Calculated properties

Task: estimate the HISS result for an O vacancy near the interface of SiO2 on Si0.75Ge0.25(110) strained to Si (0.3 Å into the amorphous SiO2 from interface 1, at a site bonded to 2 Si) (remark: one site in one model; one charge is only metastable; includes a wider rearrangement of the stack; the same calculation in HSE06 missed its lab check).
Answer: transition level above valence band of Si0.75Ge0.25 (0/-1) 2.86 eV, transition level above valence band of Si0.75Ge0.25 (0/-2) 2.08 eV and transition level above valence band of Si0.75Ge0.25 (-1/-2) 1.31 eV

Q: What does TASK give for a Si vacancy near the interface in a HfO2/SiO2/Si0.75Ge0.25(001) stack, Si0.75Ge0.25 strained to Si (depth 1.6 Å in Si0.75Ge0.25 from interface 4, the lower (001) Si0.75Ge0.25 face in contact with SiO2, bonded to 4 Si) (remark: one site in one model; one charge is only metastable; the defect moves or rebonds away from this site; includes a wider rearrangement of the stack; not converged with the cell's size; the same calculation in HSE06 missed its lab check)?
A: The transition level above valence band of Si0.75Ge0.25 (+2/0) is -0.50 eV and the transition level above valence band of Si0.75Ge0.25 (+1/0) is -0.64 eV.